Computed values

According to optB88-vdW//rev-vdW-DF2, the reaction NH3* + F* → NH2* + HF* on Rh(111) precovered with 6.0 N per nm² (1.01 nm² cell) (remark: the same calculation in rev-vdW-DF2 missed its lab check on clean surfaces' barriers; the layer has a lower arrangement that the search missed; a lower minimum lies just before the saddle) has an E_act vs. separately adsorbed reactants of 0.95 eV. At the r2SCAN with HSE06 band edges level, Pd on Si's site in beta-Si3N4 in P63/m (remark: less sure for a partly filled d or f shell; the host's gap may be too narrow) shows a (1+/0) defect level above the top of the valence band of 0.76 eV, a (1+/0) defect level below the bottom of the conduction band of 5.00 eV, a (0/1-) defect level above the top of the valence band of 1.77 eV, a (0/1-) defect level below the bottom of the conduction band of 4.00 eV, a (1-/2-) defect level above the top of the valence band of 2.99 eV and a (1-/2-) defect level below the bottom of the conduction band of 2.78 eV. According to DFT (r2SCAN), an H atom (neighbours Zn at 1.63 Å (which has 3 O), Zn at 1.87 Å (4 O), In at 2.42 Å (5 O); nearest O at 2.20 and 2.65 Å) at interstitial H (charge 0; as H on metal; nearest metals Zn at 1.6 Å, Zn at 1.9 Å, In at 2.4 Å, Zn at 3.1 Å and Zn at 3.2 Å) in non-crystalline In-Zn oxide of metal composition In:Zn = 1:1 (remark: a learned potential made the glass; the structure isn't a minimum in HSE06; this form is never the stable one in HSE06) has a l = 0 component of the spin population in the atom's PAW augmentation sphere of 0.117 electrons. At the hybrid DFT (HSE06) level, a defect pair of N replacing O and Mg replacing Si in α-quartz SiO2 (charge -1, spin 1, about C1 symmetry, nucleus: O with 2 Si at 1.60 to 1.61 Å, 2.7 Å from the atom with the most spin) shows a ¹⁷O principal hyperfine coupling constant (smallest in magnitude) of -3.72 MHz, an oxygen-17 hyperfine interaction tensor eigenvalue with the middle absolute value of -4.42 MHz, a ¹⁷O A-tensor eigenvalue of largest magnitude of -9.49 MHz and a core correction A_1c to the ¹⁷O Fermi-contact hyperfine coupling of 1.45 MHz. According to PBE0-D3(BJ)/SMD//B3LYP-D4, the aqueous reaction of water with the ZrO2 model cluster Zr(OH)3-OZr(OH)3 that breaks the Zr–O bond (3 further explicit waters, in pure water, hydrolysis) (remark: this method missed its lab check; includes the metal's uptake of water; the metal may hold too few waters; forms with a further bridge, which can be much lower, were left out) has a ΔG of the reactant complex vs. separated reactants (25 °C) of -44.3 kJ/mol, a Gibbs energy of activation Δ‡G from separated reactants (zirconium–oxygen bond cleavage, T = 25 °C) of -0.5 kJ/mol and a ΔG(separated reactants → product complex) at 25 °C of -5.8 kJ/mol. At the DFT (r2SCAN) level, In on Al's site in zinc-blende AlAs in F-43m (neutral) shows an on-site IFC of In (isotropic) of 9.4 eV/Å². At the RPBE//rev-vdW-DF2 level, the reaction CH2C(CH2)O* + O* → CH2C(CH)O* + OH* on Ru(10-15) (remark: not checked against measurements) shows a reaction energy relative to isolated adsorbed species, without coadsorbate interactions of 0.41 eV. At the ωB97M-V//PBE0-D3(BJ) level, the gas-phase reaction MoCl6 + NH3 → MoCl5(NH2) + HCl (remark: not checked against measurements) shows a reaction enthalpy at 298 K of -17.6 kJ/mol, a ΔG_rxn at 298 K and 1 bar of -23 kJ/mol, a ΔG_rxn at 500 K and 1 bar of -27 kJ/mol and a ΔG_rxn at 700 K and 1 bar of -32 kJ/mol. At the transition-state theory on HSE06-D3(BJ)//r2SCAN+rVV10 level, the reaction [C6H5N]H* + HfCp(NMe2)3 → [C6H5N]Hf(C5H5)(NMe2)2* + HNMe2 (HfCp(NMe2)3 = (cyclopentadienyl)tris(dimethylamido)hafnium) at a full inhibitor layer of aniline (bound by aniline + OH* → C6H6N* + H2O; 4.2 per nm²), less one molecule per cell, on a-HfO2 with a surface OH coverage of 6.7 per nm² (1.19 nm² cell, gas at 10 Pa) (remark: not checked against measurements; an unconfirmed saddle; one patch of a glass that a learned potential made; the separated products may be too high; with estimated vibrations) shows a lg(r_net / s⁻¹) per site, competing pathways excluded, T = 150 °C of -18.5, a lg(r_net / s⁻¹) per site, competing pathways excluded, T = 250 °C of -16.4 and a lg(r_net / s⁻¹) per site, competing pathways excluded, T = 350 °C of -14.9. According to harmonic transition-state theory on r2SCAN+rVV10//rev-vdW-DF2, MoO(NH)(OH)Cl* dissociation to MoO(OH)Cl* + NH* on β-Mo2N(001) (Mo/N termination) (remark: the same calculation in rev-vdW-DF2 missed its lab check on barriers) has a base-10 logarithm of the forward reaction rate constant in s⁻¹ at 200 °C of -2.7, a base-10 logarithm of the forward reaction rate constant in s⁻¹ at 300 °C of 0.0, a base-10 logarithm of the forward reaction rate constant in s⁻¹ at 400 °C of 2.0 and a lg(k_rev/s⁻¹) at 300 °C, site-normalised, unit coverages of 2.3. According to hybrid DFT (HSE06), a nitrogen–boron divacancy in h-BN in P63/mmc, no. 194 (at the measured lattice, charge -1, spin 1/2, about C2v symmetry, nucleus: N with 3 B at 1.43 to 1.47 Å, 2.49 Å from the atom with the most spin, mean of 2 alike) has a ¹⁴N HFC principal value A_ii (lowest in magnitude) of 5.89 MHz, a nitrogen-14 hyperfine interaction tensor eigenvalue with the middle absolute value of 5.92 MHz, a largest-magnitude principal value of the ¹⁴N hyperfine tensor of 9.31 MHz and a part of the ¹⁴N hyperfine constant a_iso due to core-electron spin polarization of -0.93 MHz. According to PBEsol ΔSCF on r2SCAN geometries, an O atom (bonded to 2 Si at 1.62 to 1.67 Å with an angle of 127°; 2.6 Å from the defect's centre; 4.1 Å into the amorphous SiO2 from the electrode's outer plane) at an O vacancy (3.8 Å into the amorphous SiO2 from the electrode's outer plane) in a stack of a-SiO2 between two Ru(0001) contacts (1.1 extra O/nm²) (remark: atoms' shifts narrowly missed their lab check; one small model of the interface; the oxide's binding energies are probably too high) has an O 1s XPS peak position in binding energy (E_F = 0, calibrated to one measured peak) of 532.27 eV. At the r2SCAN+rVV10 level, tetragonal (P4mm) KNbO3(001) sandwiched between short-circuited Ir(001) electrodes (17 cation planes thick, ending in NbO2, fcc Ir strained to fit the film, abrupt single-domain model) (remark: not checked against measurements; carriers spilled into the film in r2SCAN+rVV10, so barriers and fields reflect a pinned band edge, not the interface) shows a polarization perpendicular to the film for the geometry of its central layers, taken at zero electric field of 25.7 μC/cm². At the DFT (r2SCAN) level, an O atom (bonded to 3 In and 1 Zn; 3.32 Å from the defect) at interstitial H (charge -1; as H on metal; nearest metals Zn at 1.6 Å, In at 2.1 Å, In at 2.9 Å, In at 3.0 Å and In at 3.1 Å) in amorphous oxide with a metal composition of In:Ga:Zn = 4:2:3 (remark: not checked against measurements; a learned potential made the glass; usually not the lowest form at this charge; without the cell's charged background, about 0.2 eV higher per unit of positive charge; with the core hole its sign may differ) shows a ΔE_B(O 1s, initial state) with respect to the pristine-film O average of -0.18 eV and an initial-state ΔBE(O 1s) vs. the same atom without the defect of 0.04 eV. At the ωB97M-V/C-PCM//B3LYP-D4 with no outer waters level, the ligand substitution [Zn(H2O)6]²⁺ + C4H4O6²⁻ ⇄ [Zn(C4H4O6)(H2O)5]⁰ + H2O in aqueous medium (ligand, in any protonation state: L-tartrate) (remark: the same calculation in ωB97M-V/SMD missed its lab check) shows a log stability constant (log₁₀ K) at 25 °C of 14.7. According to r2SCAN-D4//ωB97X-D3(BJ), dissociative electron capture by gaseous HfF2(NH3) to give HfF(NH3)⁻ and atomic fluorine (remark: not checked against measurements; the spin-orbit correction may lower a closed shell slightly too much; a ground state's spin is unsure) has a thermodynamic threshold (T = 0 K) of 6.62 eV. According to HSE06 on r2SCAN geometries, C substituting for Ga at the (111) coherent twin boundary in GaSb in F-43m, no. 216 (a rotation twin, charge +1) (remark: not checked against measurements) has a dopant segregation energy at the site closest to the fault plane, taken from the side of the polar fault with the lower dopant energy, negative values meaning segregation is favored of 0.009 eV and a dopant segregation energy at the most favorable site near the fault, taken from the side of the polar fault with the lower dopant energy, negative values meaning segregation is favored of -0.026 eV. According to CCSD(T) with measured sublimation enthalpies and rev-vdW-DF2's formation energy of the solid, the reaction Ni(PF3)4(g) + Si2Cl6(g) + 3 H2(g) → NiSi2(s) + 4 PF3(g) + 6 HCl(g) has a reaction enthalpy ΔH at T = 298 K of 4.85 eV. At the rev-vdW-DF2 level, a 2-atom W cluster on the bare MgO(100) surface (lowest form found, unreacted with the surface) (remark: the same calculation in r2SCAN+rVV10 missed its lab check) shows a cluster binding energy per atom vs. separated adatoms on the surface (positive = bound) of 2.11 eV, an energy to remove one atom from the cluster as an isolated adatom of 4.23 eV, an energy per atom above the bulk-metal reference of 4.95 eV and an average energy per atom needed to remove all atoms of the cluster from the surface to vacuum as free atoms of 3.79 eV. At the DFT (r2SCAN) level, an unsupported 0.39-nm-thick nanosheet with (001) faces, made of MoSi2 in I4/mmm, no. 139 (3 atomic layers, both faces Si-terminated and cut 1.29 Å above the next Mo layer) (remark: this method missed its lab check on elements' work functions; the relaxation wasn't fully converged; magnetic here, unlike the bulk, perhaps spuriously) shows a Φ of 4.53 eV. At the ωB97M-V//ωB97X-D3(BJ) level, the gas-phase dissociation C3F3 → CF2C + CF (parent molecule: trifluoropropargyl radical) (remark: not checked against measurements) shows a BDE at 0 K of 5.18 eV. According to DFT (r2SCAN), interstitial H near the a-Al2O3/a-In3GaZn2O8 interface (2.3 Å into the amorphous Al2O3 from interface 1, bonded to 1 O at charge +1, bonded to 1 Ga + 1 In at charge -1) (remark: one site in one model; shallow levels aren't counted) has a most stable charge state over the full E_F range of the a-In3GaZn2O8 bandgap of 1 e. According to r2SCAN-D4//ωB97X-D3(BJ), the CHF2 + CF2 dissociation channel of the isolated CHF2CF2 molecule (parent molecule: 1,1,2,2-tetrafluoroethyl radical) (remark: not checked against measurements) has a BDE at 0 K of 2.47 eV. According to transition-state theory on r2SCAN+rVV10, one NH3 molecule in hydrogenated amorphous silicon carbonitride (SiCN:H) with 21% H (modelled as Si46N32C26H28) (remark: not checked against measurements; the glass is a bond-switching model; for the intact gas, which may also react with the glass; uncertain by an order of magnitude or more; a real film may be far more permeable; in some cells one of the path's saddles is unconfirmed, so the barrier may be too low, or a lower path may be missing, or counted from a lower form of the glass) has a log10 P (P in mol m⁻¹ s⁻¹ Pa⁻¹, dilute gas, 200 °C, median of 5 cells) of -37.2 and a log10 P (P in mol m⁻¹ s⁻¹ Pa⁻¹, dilute gas, 400 °C, median of 5 cells) of -30.8.